First-principles data

- Si dangling bond (backed by three O) with added Cl near the interface of SiO2 on Si0.5Ge0.5(001) strained to Si, at a depth of 3.2 Å in amorphous SiO$_{2}$ from interface 2: HSE (remark: one site in one model; shallow levels aren't counted; a lower structure may be missing) charge state with the lowest formation energy at every Fermi level in the Si$_{0.5}$Ge$_{0.5}$ gap 0.00 e